Calculated properties

KCd₂GaSe₄ (space group I4̄)
functional: HLE17
electron band mass: 0.21 m_e

ZnAlBTe₄ (space group I4̄)
functional: DFT (r2SCAN)
electron band mass: 0.83 m_e